First-principles data

LaRh₅Ge₂ (Immm, #71) was studied in DFT (r2SCAN), where its interband ε2 (0.5 eV) equals 72, its interband ε2 (0.75 eV) equals 58, its interband ε2 (1 eV) equals 48, its interband ε2 (1.25 eV) equals 35, its interband ε2 (1.5 eV) equals 29 and its interband ε2 (2 eV) equals 22.
TbNiIn₂ (Cmcm, #63) was studied in DFT (r2SCAN), where its interband ε2 (3 eV) equals 15 and its interband ε2 (5 eV) equals 8.5.
PtTi₄S₈ (C2/m, #12) was studied in DFT (r2SCAN), where its interband ε2 (0.5 eV) equals 33, its interband ε2 (0.75 eV) equals 30, its interband ε2 (1 eV) equals 26, its interband ε2 (1.25 eV) equals 14, its interband ε2 (1.5 eV) equals 11 and its interband ε2 (2 eV) equals 11.
Heusler Co₂ZnGe was studied in DFT (r2SCAN), where its interband ε2 (0.5 eV) equals 16, its interband ε2 (0.75 eV) equals 20, its interband ε2 (1 eV) equals 24, its interband ε2 (1.25 eV) equals 22, its interband ε2 (1.5 eV) equals 19 and its interband ε2 (2 eV) equals 18.
Y₃Nb₂Al₉ (Immm, #71) was studied in DFT (r2SCAN), where its interband ε2 (0.5 eV) equals 61, its interband ε2 (0.75 eV) equals 42, its interband ε2 (1 eV) equals 31, its interband ε2 (1.25 eV) equals 28, its interband ε2 (1.5 eV) equals 25 and its interband ε2 (2 eV) equals 21.
Er₂Cu₂In (P4/mbm, #127) was studied in DFT (r2SCAN), where its interband ε2 (0.5 eV) equals 54, its interband ε2 (0.75 eV) equals 30, its interband ε2 (1 eV) equals 34, its interband ε2 (1.25 eV) equals 29, its interband ε2 (1.5 eV) equals 19 and its interband ε2 (2 eV) equals 16.
Within DFT (r2SCAN), Ti8In (I4/mmm) is found to have an interband ε2 (0.5 eV) of 78, an interband ε2 (0.75 eV) of 53, an interband ε2 (1 eV) of 45, an interband ε2 (1.25 eV) of 36, an interband ε2 (1.5 eV) of 31 and an interband ε2 (2 eV) of 22.
Within DFT (r2SCAN), Ca₂Au₃ (Cmcm, #63) is found to have an interband ε2 (3 eV) of 7.9 and an interband ε2 (5 eV) of 4.8.
PrNiIn (P-62m, #189) was studied in DFT (r2SCAN), where its interband ε2 (3 eV) equals 13 and its interband ε2 (5 eV) equals 5.9.
Within DFT (r2SCAN), Sr₂Pd₂Ga (Fdd2, #43) is found to have an interband ε2 (3 eV) of 6.8 and an interband ε2 (5 eV) of 4.5.
PaHSeBr (R3m, #160) was studied in r2SCAN+rVV10, where its interband ε2 (3 eV) equals 3.7 and its interband ε2 (5 eV) equals 3.7.
Within DFT (r2SCAN), 312 MAX phase Ti₃GeC₂ is found to have an interband ε2 (0.5 eV) of 33, an interband ε2 (0.75 eV) of 22, an interband ε2 (1 eV) of 27, an interband ε2 (1.25 eV) of 29, an interband ε2 (1.5 eV) of 26 and an interband ε2 (2 eV) of 19.
Within DFT (r2SCAN), MnNi₃Ge₂ (P6₃/mmc, #194) is found to have an interband ε2 (0.5 eV) of 49, an interband ε2 (0.75 eV) of 28, an interband ε2 (1 eV) of 31, an interband ε2 (1.25 eV) of 36, an interband ε2 (1.5 eV) of 24 and an interband ε2 (2 eV) of 17.
LaAuAl (P-6m2) was studied in DFT (r2SCAN), where its interband ε2 (0.5 eV) equals 63, its interband ε2 (0.75 eV) equals 43, its interband ε2 (1 eV) equals 32, its interband ε2 (1.25 eV) equals 19, its interband ε2 (1.5 eV) equals 27 and its interband ε2 (2 eV) equals 13.
YScRuIn (P4mm, #99) was studied in DFT (r2SCAN), where its interband ε2 (3 eV) equals 14 and its interband ε2 (5 eV) equals 8.0.
Hf₃IrN (Cmcm, #63) was studied in DFT (r2SCAN), where its interband ε2 (0.5 eV) equals 53, its interband ε2 (0.75 eV) equals 38, its interband ε2 (1 eV) equals 29, its interband ε2 (1.25 eV) equals 24, its interband ε2 (1.5 eV) equals 27 and its interband ε2 (2 eV) equals 17.
Ca4Mg3 (R-3) was studied in DFT (r2SCAN), where its interband ε2 (3 eV) equals 4.2 and its interband ε2 (5 eV) equals 2.6.
Within DFT (r2SCAN), Nb4AuC2Se (P-6m2) is found to have an interband ε2 (0.5 eV) of 47, an interband ε2 (0.75 eV) of 70, an interband ε2 (1 eV) of 60, an interband ε2 (1.25 eV) of 43, an interband ε2 (1.5 eV) of 31 and an interband ε2 (2 eV) of 19.
MgAu₅ (C2/m, #12) was studied in DFT (r2SCAN), where its interband ε2 (3 eV) equals 8.6 and its interband ε2 (5 eV) equals 4.5.
Within DFT (r2SCAN), Sc₄Bi₂N (I4/mmm, #139) is found to have an interband ε2 (0.5 eV) of 47, an interband ε2 (0.75 eV) of 33, an interband ε2 (1 eV) of 25, an interband ε2 (1.25 eV) of 13, an interband ε2 (1.5 eV) of 7.5 and an interband ε2 (2 eV) of 7.3.
Ti₂AsN (R3m, #160) was studied in DFT (r2SCAN), where its interband ε2 (3 eV) equals 15 and its interband ε2 (5 eV) equals 8.3.
Within DFT (r2SCAN), La₂IrGa₈ (P4/mmm, #123) is found to have an interband ε2 (3 eV) of 9.8 and an interband ε2 (5 eV) of 8.5.
ordered MgGa₃.₇₅Al₀.₂₅ (P4/mmm, #123) was studied in DFT (r2SCAN), where its interband ε2 (0.5 eV) equals 173, its interband ε2 (0.75 eV) equals 135, its interband ε2 (1 eV) equals 120, its interband ε2 (1.25 eV) equals 65, its interband ε2 (1.5 eV) equals 36 and its interband ε2 (2 eV) equals 19.
Within DFT (r2SCAN), SrSn₄ (Imma, #74) is found to have an interband ε2 (0.5 eV) of 123, an interband ε2 (0.75 eV) of 92, an interband ε2 (1 eV) of 56, an interband ε2 (1.25 eV) of 44, an interband ε2 (1.5 eV) of 32 and an interband ε2 (2 eV) of 22.
Within DFT (r2SCAN), Cu₂GeSeS₂ (Imm2, #44) is found to have an interband ε2 (0.5 eV) of 3.9, an interband ε2 (0.75 eV) of 3.9, an interband ε2 (1 eV) of 5.0, an interband ε2 (1.25 eV) of 5.1, an interband ε2 (1.5 eV) of 5.2 and an interband ε2 (2 eV) of 6.4.
Mg₄Pt₅Ga (P4/mmm, #123) was studied in DFT (r2SCAN), where its interband ε2 (3 eV) equals 11 and its interband ε2 (5 eV) equals 5.5.
Y₃Ir₂PdSn₃ (P-62m, #189) was studied in DFT (r2SCAN), where its interband ε2 (0.5 eV) equals 36, its interband ε2 (0.75 eV) equals 21, its interband ε2 (1 eV) equals 17, its interband ε2 (1.25 eV) equals 25, its interband ε2 (1.5 eV) equals 29 and its interband ε2 (2 eV) equals 16.
Sr₂Ag₄Ga₃Al (P-4m2, #115) was studied in DFT (r2SCAN), where its interband ε2 (3 eV) equals 4.1 and its interband ε2 (5 eV) equals 4.5.
HfPdCuAl (P-6m2) was studied in DFT (r2SCAN), where its interband ε2 (3 eV) equals 12 and its interband ε2 (5 eV) equals 9.4.
CuZn3 (Pmmn) was studied in DFT (r2SCAN), where its interband ε2 (3 eV) equals 22 and its interband ε2 (5 eV) equals 4.1.
Within DFT (r2SCAN), TmZn₃ (Pnma, #62) is found to have an interband ε2 (0.5 eV) of 66, an interband ε2 (0.75 eV) of 40, an interband ε2 (1 eV) of 40, an interband ε2 (1.25 eV) of 32, an interband ε2 (1.5 eV) of 31 and an interband ε2 (2 eV) of 20.
Within DFT (r2SCAN), BiInO₄ (Cmmm, #65) is found to have an interband ε2 (3 eV) of 2.7 and an interband ε2 (5 eV) of 2.1.